polar orthorhombic (Pca21) ZrO2 with Y on 12.5% of the cation sites and compensating vacancies on 3.12% of the O sites ((111) film at +2% biaxial strain, one quasi-random Zr28Y4O62 cell) was studied in r²SCAN+rVV10 (remark: the polar phase is strongly distorted; a more distorted form of the stress-free polar phase is lower), where its density equals 5.716 g/cm³ and its effective polar phonon frequency equals 235 cm-1.
polar orthorhombic (Pca21) HfO2 with Eu on 12.5% of the cation sites and compensating vacancies on 3.12% of the O sites (stress-free, one quasi-random Hf28Eu4O62 cell) was studied in r²SCAN+rVV10, where its density equals 10.028 g/cm³ and its effective polar phonon frequency equals 288 cm-1.
Within PBEsol, vacancies created by randomly removing N atoms in tantalum heminitride [P-3m1] (N-site fraction 9%, overall site fraction 3.0/100) is found to have a density of 15.8 g/cm³ and a volume change from the perfect crystal with as many sites (uncertain by 0.5 points or more) of -0.7 %.
Within r²SCAN+rVV10, ZrO2 with the monoclinic P21/c structure, Zn acceptors on 3.12% of the cation sublattice, O-site vacancies (1.56%) providing charge compensation (in-plane cell vectors of the polar phase's (001) plane scaled by -2% biaxial strain, own orientation of lowest energy, one special quasi-random Zr31ZnO63 cell) is found to have a density of 5.957 g/cm³ and an effective polar phonon frequency of 365 cm-1.